- cubic Li2AgAl [F-43m]: rSCAN electronic density of states near the Fermi level (within about 0.2 eV) 0.303 states/eV per atom, average band velocity magnitude at E_F 10.57 10⁵ m/s
- fluorite-type Al2Cu [Fm-3m], Al_Cu[0], 24-atom simulation cell: SCAN electronic density of states near the Fermi level (within about 0.4 eV) 0.265 states/eV per atom
- NbS2, V_Nb[0] in a sheet, 36-atom simulation cell: DFT-PBE thickness t measured between outermost atomic centres 3.325 Å, average outward displacement of the defect's nearest neighbors 0.196 Å, largest atomic shift in the host crystal 0.198 Å
- monoclinic Sc2Ga2SiO8 [C2/m]: DFT-r2SCAN effective mass of electrons 0.65 m₀
- GaAlSb2 [Cm]: DFT-PBE minimum atomic pair distance r_min 2.808 Å
- monoclinic Ti4CN3 (010) surface [C2/m], d_slab = 4.5 Å: DFT (LDA) (remark: doubtful) electronic density of states near the Fermi level (within about 0.2 eV) 0.405 states/eV per atom
- Zr4GeSb7 [Pm], neutral Sb interstitial, 24-atom cell, from the pure elements: DFT-PBEsol ΔE_f 5.10 eV
- trigonal Ge2SiC (11-20) surface [P3m1], d_slab = 5.3 Å: DFT-r2SCAN (remark: doubtful: the gap is so narrow that the bands may be crossed or inverted) calculated minimum vertical band gap 0.094 eV
- LiNbO3-type ZnSnO3 (11-20) surface [R3c], d_slab = 10.7 Å: PET-MAD-S 1.6 (machine-learned potential) surface energy per unit area 1.57 J m⁻²
- β-GaAlO3 (100) surface, d_slab = 17.7 Å: HSE06@PBE ionization potential 8.20 eV
- orthorhombic tridymite (SiO2) [C2221], (110) surface, d_slab = 4.4 Å: DFT-PBEsol electron affinity 2.92 eV; vs experiment: SiO2 (amorphous): electron affinity 0.9 eV (300 K, approximate)
- orthorhombic WRuO4 (100) surface [Cmmm], d_slab = 3.4 Å: PET-OMAD-S (machine-learned potential) surface energy per unit area 2.05 J m⁻²
- BaMn2Sb2 [I4/mmm], Mo substituting for Mn, 25% Mo: DFT-PBEsol (remark: not the ground state) electronic density of states near the Fermi level (within about 0.4 eV) 0.706 states/eV per atom, spin polarization near E_F -22.71 %, M_tot per cell 9.945 μ_B, maximum spin magnetic moment on a single atom 3.465 μ_B
- orthorhombic CoNi2Ge6 [Immm]: MACE-MPA-0 (machine-learned potential) formation energy -0.17 eV atom⁻¹
- anatase HfO2 (001) surface, d_slab = 5.3 Å: DFT-PBE surface energy per unit area 1.24 J m⁻²
- L12 Cu3Au: WC (remark: doubtful) average band velocity magnitude at E_F 8.389 10⁵ m/s